First-principles data

Formula, Symmetry, Case, Functional, Remark, Result
lone lead adatom on suspended monolayer 1H-MoSe2 with one oxygen dopant replacing an Se atom of the upper face, -, -, r2SCAN+rVV10, this method missed its lab check, "binding energy (at its deepest site, against the free atom, positive if bound) 1.36 eV; energy relative to the free atom (at the transition state for passing through) 3.91 eV; energy relative to bulk Pb (at its deepest site) 1.74 eV; energy relative to bulk Pb (at the transition state for passing through) 7.01 eV; energy relative to an adatom on the pristine sheet (at its deepest site) -0.31 eV; energy relative to an adatom on the pristine sheet (at the transition state for passing through) 4.96 eV"
Mo, No. 229, "substitutional Ti-P pair (both on Mo sites), 108-site supercell, 5.22 Å apart on lattice sites 5.23 Å apart, no shared host neighbours", PBEsol on rescaled r2SCAN geometries, the same calculation in r2SCAN missed its lab check on indium's pairs in Cu and Ag, binding energy (positive if they attract) 0.007 eV
one C atom on free-standing graphene with a four-atom hole (one C and its three neighbours), -, -, HSE06-D3(BJ) on r2SCAN+rVV10 geometries, barely checked against measurements, "binding energy (at its deepest site, against the free atom, positive if bound) 8.71 eV; energy relative to an adatom on the pristine sheet (at its deepest site) -7.74 eV"
RuAl, No. 221, "pair of substitutional titanium atoms on the Al sublattice, CsCl structure, 108-atom host supercell, relaxed distance 3.06 Å, ideal site distance 2.98 Å, 4 common host neighbors", r²SCAN, not checked against measurements, binding energy (positive if they attract) -0.102 eV
Al, No. 225, "Mn-F complex (substitutional Mn and off-center substitutional F on two Al sites), 108-site supercell, pair separation 3.41 Å, lattice-site separation 3.99 Å, 2 common host neighbors, F coordinated by 3 Al", PBEsol on rescaled r2SCAN geometries, the same calculation in r2SCAN missed its lab check on indium's pairs in Cu and Ag; may include binding to the vacancy beside F; may not be converged with the k-mesh, binding energy (positive if they attract) 0.085 eV
Ru, No. 194, "C_i-N_i defect pair, supercell of 96 sites, d(C–N) = 2.57 Å, 3 host neighbors in common, CN(C–Ru) = 6, CN(N–Ru) = 6", PBEsol on rescaled r2SCAN geometries, not checked against measurements, binding energy (positive if they attract) -0.400 eV
one Si atom on free-standing monolayer h-BN with a four-atom hole (one B and its three neighbours), -, -, r2SCAN+rVV10, barely checked against measurements, "binding energy (at its deepest site, against the free atom, positive if bound) 2.73 eV; energy relative to an adatom on the pristine sheet (at its deepest site) -1.99 eV"
Ir, No. 225, "Si-O complex (substitutional Si and off-center substitutional O on two Ir sites), cell with 108 lattice sites, actual separation 4.53 Å, nominal site separation 3.85 Å, no bridging host atom, O 3-fold coordinated to Ir", r²SCAN, "this method missed its lab check on indium's pairs in Cu and Ag; may include binding to the vacancy beside O; the interaction reaches far, so further shells and periodic images may matter", binding energy (positive if they attract) -0.125 eV
one Cd atom on free-standing monolayer 1H-MoTe2 with O in place of one Te of the upper face, -, -, rev-vdW-DF2 on r2SCAN+rVV10 geometries, the same calculation in r2SCAN+rVV10 missed its lab check, "binding energy (at its deepest site, against the free atom, positive if bound) 0.41 eV; energy relative to the free atom (at the transition state for passing through) 2.92 eV; energy relative to an adatom on the pristine sheet (at its deepest site) -0.24 eV; energy relative to an adatom on the pristine sheet (at the transition state for passing through) 3.09 eV"
one N atom on free-standing monolayer 1H-MoS2 with O in place of one S of the upper face, -, -, RPBE-D3(0) on r2SCAN+rVV10 geometries, barely checked against measurements, "binding energy (at its deepest site, against the free atom, positive if bound) 1.39 eV"
W, No. 229, "C_i-O_i defect pair, supercell of 108 sites, pair distance 2.95 Å, 1 shared host neighbour, C with 6 and O with 4 neighbouring W", RPBE on rescaled r2SCAN geometries, "not checked against measurements; the interaction reaches far, so further shells and periodic images may matter", binding energy (positive if they attract) 0.392 eV
CuAl2, No. 140, "interstitial F paired with Mn substituting for Cu, θ structure, 96-site cell, d = 4.24 Å, no host atom neighbouring both, F with 2 Al neighbours", r²SCAN, not checked against measurements; the functionals find different magnetic states, binding energy (positive if they attract) -0.019 eV
"1H-WSe2 monolayer, free-standing, with two side-by-side Se vacancies in the upper Se plane and one V atom", -, -, HSE06+rVV10 on r2SCAN+rVV10 geometries, the same calculation in r2SCAN+rVV10 missed its lab check, "binding energy (at its deepest site, against the free atom, positive if bound) 3.82 eV; energy relative to the free atom (at the transition state for passing through) -0.72 eV; energy relative to an adatom on the pristine sheet (at its deepest site) -2.61 eV; energy relative to an adatom on the pristine sheet (at the transition state for passing through) 0.49 eV"
Zr adatom on a free-standing InSe monolayer containing a single top-layer Se vacancy, -, -, rev-vdW-DF2 on r2SCAN+rVV10 geometries, the same calculation in r2SCAN+rVV10 missed its lab check, "binding energy (at its deepest site, against the free atom, positive if bound) 5.67 eV; energy relative to the free atom (at the transition state for passing through) -4.09 eV; energy relative to an adatom on the pristine sheet (at its deepest site) -3.24 eV; energy relative to an adatom on the pristine sheet (at the transition state for passing through) -1.67 eV"
Cu, No. 225, "interstitial H paired with Zn substituting for Cu, supercell with 108 lattice sites", RPBE on rescaled r2SCAN geometries, not checked against measurements, "binding energy (of the most stable configuration found, positive if they attract) 0.005 eV"
one chlorine atom on free-standing monolayer hexagonal BN with a B monovacancy whose 3 surrounding atoms are replaced by O, -, -, HSE06-D3(BJ) on r2SCAN+rVV10 geometries, barely checked against measurements, "binding energy (at its deepest site, against the free atom, positive if bound) 0.50 eV; energy relative to ½ Cl2 (at its deepest site) 0.82 eV; energy relative to an adatom on the pristine sheet (at its deepest site) 0.00 eV"
NiSi, Pnma, "Pt-C pair (Pt on Ni's site and C off-centre on a vacant Ni site), MnP type structure, 96-site supercell, 3.47 Å apart, on lattice sites 3.34 Å apart, sharing 1 host neighbour, C beside 4 Si and 1 Ni", r²SCAN, "not checked against measurements; may include binding to the vacancy beside C; the interaction reaches far, so further shells and periodic images may matter", binding energy (positive if they attract) 0.115 eV
single O atom on suspended graphene containing a Stone–Wales defect, -, -, HSE06-D3(BJ) on r2SCAN+rVV10 geometries, barely checked against measurements, "binding energy (at its deepest site, against the free atom, positive if bound) 3.22 eV; energy relative to ½ O2 (at its deepest site) -0.54 eV; energy relative to an adatom on the pristine sheet (at its deepest site) -1.62 eV"
lone H atom on a substrate-free monolayer of hexagonal BN with one vacant B site, -, -, rev-vdW-DF2 on r2SCAN+rVV10 geometries, barely checked against measurements, "binding energy (at its deepest site, against the free atom, positive if bound) 5.09 eV; energy relative to ½ H2 (at its deepest site) -2.67 eV; energy relative to an adatom on the pristine sheet (at its deepest site) -5.02 eV"
"isolated Cr atom on suspended defect-free single-layer 2H-MoS2, strained 2% biaxially in tension", -, -, rev-vdW-DF2 on r2SCAN+rVV10 geometries, the same calculation in r2SCAN+rVV10 missed its lab check, "binding energy (at its deepest site, against the free atom, positive if bound) 1.45 eV; energy relative to the free atom (at the transition state for passing through) -0.07 eV"
Rh, No. 225, "interstitial C paired with Ti substituting for Rh, supercell with 108 lattice sites", PBEsol on rescaled r2SCAN geometries, not checked against measurements, "binding energy (of the most stable configuration found, positive if they attract) 0.103 eV"
"one Y atom on suspended single-layer 1H-MoSe2 with a vacancy cluster of one Mo plus three nearest-neighbour Se atoms, cut from the top face", -, -, rev-vdW-DF2 on r2SCAN+rVV10 geometries, the same calculation in r2SCAN+rVV10 missed its lab check, "binding energy (at its deepest site, against the free atom, positive if bound) 6.65 eV; energy relative to the free atom (at the transition state for passing through) -5.71 eV; energy relative to an adatom on the pristine sheet (at its deepest site) -4.60 eV; energy relative to an adatom on the pristine sheet (at the transition state for passing through) -3.67 eV"
"1H-WSe2 monolayer, free-standing, with two side-by-side Se vacancies in the upper Se plane and one Cs atom", -, -, r2SCAN+rVV10, this method missed its lab check, "binding energy (at its deepest site, against the free atom, positive if bound) 2.75 eV; energy relative to the free atom (at the transition state for passing through) 7.34 eV; energy relative to bulk Cs (at its deepest site) -1.97 eV; energy relative to bulk Cs (at the transition state for passing through) 8.12 eV; energy relative to an adatom on the pristine sheet (at its deepest site) -1.29 eV; energy relative to an adatom on the pristine sheet (at the transition state for passing through) 8.80 eV"
single Ca atom on freestanding 1T-HfSe2 monolayer with one Se vacancy in the top Se layer, -, -, rev-vdW-DF2 on r2SCAN+rVV10 geometries, the same calculation in r2SCAN+rVV10 missed its lab check; a site away from the opening is lower, "binding energy (at its deepest site, against the free atom, positive if bound) 2.85 eV; energy relative to an adatom on the pristine sheet (at its deepest site) 0.38 eV"